Calculated properties

At the LAK + defect scattering theory level, Cl at a vacancy of Si near Si on Pd's site in PdSi [Pnma] (remark: not checked against measurements; less reliable, as a host atom has left its site) shows a direction-averaged residual resistivity per atomic percent in the dilute limit of 48.0 μΩ cm per at.%. At the PBEsol + defect scattering theory level, the rearranged defect that replaces one Al with C in Al₂Pt [Fm3̄m] (remark: not checked against measurements; less reliable, as a host atom has left its site) shows a residual resistivity per atomic percent in the dilute limit of 14.7 μΩ cm per at.%.